First-principles data

intermetallic TaZnAl (Amm2, #38) was studied in r²SCAN, where its volume per atom equals 14.9 A^3/atom. cesium silver neodymium bromide (Cs₂AgNdBr₆) (Fm3̄m, #225) was studied in HSEsol, where its volume per atom equals 36.2 A^3/atom. Ca1 S1 Te1 Zn1 (R3m, #160) was studied in r2SCAN+rVV10, where its volume per atom equals 29.8 A^3/atom. sulvanite Cu₃NbTe₄ was studied in r2SCAN+rVV10, where its volume per atom equals 26.6 A^3/atom.